Calculated properties

## NiGe₂ in Cmce, under biaxial strain of +2% in the (010) plane, other dimensions fixed
DFT (r2SCAN) results
remark: doubtful
energy difference ΔE with respect to the unstrained lattice: 9.804 meV atom⁻¹

## TaGe in P2₁3
DFT (PBEsol) results
formation enthalpy: -0.38 eV per atom

## Fe₂NiB in I4̄, +1% uniaxial strain parallel to [001]
DFT (PBEsol) results
calculated bandgap: 0.00 eV

## KMgIrCl6 in P312, on the lattice of RbMgIrCl6
LDA+SOC results
electron effective mass: 5.35 m_0

## PtIr2NiGe4 in Pm
DFT (PBEsol) results
density of electronic states g(E) within roughly 0.2 eV on either side of the Fermi level: 0.216 states/eV per atom

## CrNi2Te4 in C2/m
DFT (PBEsol) results
formation enthalpy: -0.20 eV per atom

## BaVCl₆ in R3̄
DFT-LDA results
maximum spin magnetic moment on a single atom: 1.048 μB

## CdZn2HgTe4 in I-4
hybrid DFT (HSE06) results
average volume per atom: 32.0 A^3/atom

## HfRhP in Pnma, under biaxial strain of +3% in the (001) plane, other dimensions fixed
DFT (r2SCAN) results
energy difference ΔE with respect to the unstrained lattice: 37.89 meV atom⁻¹
average in-plane stress (tensile positive): 12.53 GPa

## B2Al3NP4 in R3m
hybrid DFT (HSE06) results
formation enthalpy: -0.45 eV per atom

## Ti₂WP₂ in P4/mbm
vdW-DF2 results
formation enthalpy: -0.60 eV per atom

## V₇Cu in I4/mmm
PET-OMAD-S (machine-learned potential) results
C44: 20.59 GPa
νH: 0.417
polycrystalline longitudinal sound velocity: 5.553 km s⁻¹
polycrystalline shear wave velocity: 2.091 km s⁻¹
ΘD (elastic): 302.4 K

## K₃BrI₂ in Imm2
DFT (r2SCAN) results
minimum optical phonon frequency ω_min at the Γ point (imaginary modes negative): 16.54 cm^-1

## CdZnTe2 in P-4m2, +2% uniaxial strain along [110]
DFT (r2SCAN) results
hole effective mass mh* harmonically averaged over directions: 0.224 m_0
median optical excitation energy: 4.634 eV
energy difference ΔE with respect to the unstrained lattice: 1.168 meV atom⁻¹
uniaxial stress (tension positive): 0.645 GPa

## quaternary Heusler CrFeCoGe in F-43m, +0.8% biaxial strain in the (001) plane
DFT-LDA results
calculated bandgap: 0.00 eV

## PbVS₃ in Cmc2₁, magnetic moments reversed on every other (001) plane
LC-ωPBE results
magnetic moment: 0.00 μ_B/atom